DFT results

According to B2GP-PLYP-D3(BJ)//ωB97X-D3(BJ), the gas-phase dissociation InH3(py) → InH3 + pyridine (py: pyridine) (remark: not checked against measurements) has a bond dissociation energy at 0 K of 0.88 eV.
According to B2GP-PLYP-D3(BJ)//ωB97X-D3(BJ), the unimolecular gas-phase decomposition of GeCl(NH₂)₂ to GeCl(NH₂) + NH₂ (remark: not checked against measurements) has a bond dissociation energy at 0 K of 1.42 eV.
At the PBEsol ΔSCF on r2SCAN+rVV10 geometries level, a Si atom (bonded to 3 Cl and Si) of intact adsorbed Si2Cl6 on bare a-InGaZnO₄ (areal coverage of 0.86 per square nanometer) (remark: its lab check passed, but had no case like this; one small patch, and a learned potential made the glass; at best metastable, as a reacted form is lower) shows a core-level Si 2p3/2 binding energy (from the vacuum level of the adsorbate-free surface, calibrated to one measured line) of 108.09 eV.
According to BEEF-vdW on rev-vdW-DF2 geometries, an ordered monolayer of the alcohol C10H5F17O (R-OH → RO* + H*, R = 1H,1H,2H,2H-perfluorodecyl, H* on a surface anion) on unmodified Cu₂O (111) surface (remark: not checked against measurements; a non-stoichiometric surface may be more stable; a small difference, which magnifies errors; at one density or more, protons moved, so the layer isn't quite the equation's product; at one density or more, includes a rearrangement of the surface) has a reaction energy per added molecule (on going from 2.15 to 3.23 per nm², negative if favourable) of -2.3 eV.
At the HSE06+rVV10 on r2SCAN+rVV10 geometries level, Mo adatom on freestanding h-BN monolayer with a one-ring, six-atom pore, 6 rim atoms each bonded to one H (remark: the same calculation in r2SCAN+rVV10 missed its lab check; the top is a crossing of two electronic states) shows an energy relative to the free atom (at the transition state for passing through) of 0.52 eV and an energy relative to an adatom on the pristine sheet (at the transition state for passing through) of 0.75 eV.
According to rev-vdW-DF2, the reaction SiF4* → SiF3* + F* on Ru(0001) (remark: DFT didn't follow the whole path) has a Si-F distance in the transition state (breaking bond) of 1.67 Å, a magnitude of the transition state's imaginary frequency (rigid slab) of 88 cm-1, a net Bader charge on the adsorbate in the transition state of -0.39 e and a zero-point correction to the forward barrier of -0.04 eV.
According to ωB97M-V//ωB97X-D3(BJ), NO⁻ formation from Co(CO)(NO) by gas-phase DEA with loss of neutral Co(CO) (remark: not checked against measurements; spin-contaminated) has a thermochemical threshold energy at 0 K of 1.78 eV.
According to r2SCAN ΔSCF on r2SCAN+rVV10 geometries, a Cl atom (bonded to As; one of 2 alike) of intact adsorbed AsCl3 on clean Cu(111) (areal coverage of 1.14 per square nanometer) (remark: its lab check passed, but had no case like this; at best metastable, as a reacted form is lower) has a core-level Cl 2p3/2 binding energy (from the Fermi level, calibrated to one measured line) of 198.30 eV.